Task: estimate the r2SCAN meta-GGA result for orthorhombic Cs₂Al₂Si₃O₁₀ (Fdd2) (remark: signs depend on the cell's orientation).
Answer: piezoelectric stress coefficient (e15) 0.13 C/m², piezoelectric stress coefficient (e24) -0.19 C/m², piezoelectric stress coefficient (e31) 0.04 C/m², piezoelectric stress coefficient (e32) 0.07 C/m² and piezoelectric stress coefficient (e33) 0.34 C/m²

Task: estimate the r2SCAN+rVV10 and r2SCAN result for monoclinic ordered CuGaTe₁.₅Se₀.₅ (C2) (remark: signs depend on the cell's orientation).
Answer: piezoelectric stress coefficient (e34) -0.05 C/m² and piezoelectric stress coefficient (e36) -0.05 C/m²

Task: estimate the r2SCAN+U and HSE06 result for triclinic V₉S₈ (P1) (remark: signs depend on the cell's orientation).
Answer: piezoelectric stress coefficient (e21) -0.16 C/m², piezoelectric stress coefficient (e22) -0.23 C/m², piezoelectric stress coefficient (e23) -0.06 C/m², piezoelectric stress coefficient (e24) -0.09 C/m², piezoelectric stress coefficient (e25) 0.12 C/m² and piezoelectric stress coefficient (e26) 0.03 C/m²

Task: estimate the r2SCAN+rVV10 and r2SCAN result for hexagonal NaSrAs (P6̄2m) (remark: signs depend on the cell's orientation).
Answer: piezoelectric stress coefficient (e11) -0.10 C/m²

Task: estimate the r2SCAN meta-GGA result for CaGe4O9 (C2) (remark: signs depend on the cell's orientation).
Answer: piezoelectric stress coefficient (e14) -0.04 C/m², piezoelectric stress coefficient (e16) -0.79 C/m², piezoelectric stress coefficient (e21) -0.45 C/m², piezoelectric stress coefficient (e22) -1.22 C/m², piezoelectric stress coefficient (e23) -0.13 C/m² and piezoelectric stress coefficient (e25) -0.10 C/m²

Task: estimate the r2SCAN and PBEsol+U result for monoclinic AgCrTiS₄ (Cm) (remark: signs depend on the cell's orientation).
Answer: piezoelectric stress coefficient (e11) 0.08 C/m², piezoelectric stress coefficient (e12) -0.23 C/m², piezoelectric stress coefficient (e13) 0.25 C/m², piezoelectric stress coefficient (e15) -0.03 C/m², piezoelectric stress coefficient (e24) -1.38 C/m² and piezoelectric stress coefficient (e26) 1.21 C/m²

Q: What does r2SCAN meta-GGA give for Mg2ZnMoN4 (I-42m) (remark: signs depend on the cell's orientation)?
A: The piezoelectric stress coefficient (e14) is -0.40 C/m² and the piezoelectric stress coefficient (e36) is -0.35 C/m².

Q: What does r2SCAN+U and HSE06 give for cubic ZnCoAl₄O₈ (F4̄3m) (remark: signs depend on the cell's orientation)?
A: The piezoelectric stress coefficient (e14) is -0.02 C/m².

Q: What does r2SCAN+rVV10 and r2SCAN give for orthorhombic Sr₂ZnP₂ (Cmc2₁) (remark: signs depend on the cell's orientation)?
A: The piezoelectric stress coefficient (e15) is -0.08 C/m², the piezoelectric stress coefficient (e24) is -0.68 C/m², the piezoelectric stress coefficient (e31) is 0.07 C/m², the piezoelectric stress coefficient (e32) is -1.26 C/m² and the piezoelectric stress coefficient (e33) is 0.93 C/m².

Q: What does r2SCAN+rVV10 and r2SCAN give for tetragonal SrLa₂Te₄ (I4̄2d) (remark: signs depend on the cell's orientation)?
A: The piezoelectric stress coefficient (e14) is -0.24 C/m² and the piezoelectric stress coefficient (e36) is -0.24 C/m².

Q: What does r2SCAN+U and HSE06 give for monoclinic Fe₃B₇O₁₄ (Cc) (remark: signs depend on the cell's orientation)?
A: The piezoelectric stress coefficient (e11) is -0.25 C/m², the piezoelectric stress coefficient (e12) is 0.08 C/m², the piezoelectric stress coefficient (e13) is -0.09 C/m², the piezoelectric stress coefficient (e15) is 0.00 C/m², the piezoelectric stress coefficient (e24) is -0.02 C/m² and the piezoelectric stress coefficient (e26) is 0.13 C/m².

Q: What does r2SCAN meta-GGA give for tetragonal Ga₂SiS (I4̄2d) (remark: signs depend on the cell's orientation)?
A: The piezoelectric stress coefficient (e14) is 0.42 C/m² and the piezoelectric stress coefficient (e36) is 0.36 C/m².

Task: estimate the r2SCAN+rVV10 and r2SCAN result for triclinic ZnGa₂Te₃Se (P1) (remark: signs depend on the cell's orientation).
Answer: piezoelectric stress coefficient (e21) -0.01 C/m², piezoelectric stress coefficient (e22) 0.04 C/m², piezoelectric stress coefficient (e23) 0.00 C/m², piezoelectric stress coefficient (e24) 0.01 C/m², piezoelectric stress coefficient (e25) -0.04 C/m² and piezoelectric stress coefficient (e26) -0.01 C/m²

Task: estimate the r2SCAN meta-GGA result for rhombohedral SiBPN₄ (R3) (remark: signs depend on the cell's orientation).
Answer: piezoelectric stress coefficient (e11) -0.11 C/m², piezoelectric stress coefficient (e14) -0.09 C/m², piezoelectric stress coefficient (e15) 0.08 C/m², piezoelectric stress coefficient (e22) 0.05 C/m², piezoelectric stress coefficient (e31) 0.15 C/m² and piezoelectric stress coefficient (e33) -0.05 C/m²

Task: estimate the r2SCAN+U and HSE06 result for monoclinic BaCoTeO₆ (C2) (remark: signs depend on the cell's orientation).
Answer: piezoelectric stress coefficient (e14) 0.05 C/m², piezoelectric stress coefficient (e16) -0.21 C/m², piezoelectric stress coefficient (e21) -0.29 C/m², piezoelectric stress coefficient (e22) 0.31 C/m², piezoelectric stress coefficient (e23) 0.04 C/m² and piezoelectric stress coefficient (e25) 0.11 C/m²

Task: estimate the r2SCAN+rVV10 and r2SCAN result for tetragonal CdBeTe₂ (I4̄2d) (remark: signs depend on the cell's orientation).
Answer: piezoelectric stress coefficient (e14) 0.05 C/m² and piezoelectric stress coefficient (e36) -0.02 C/m²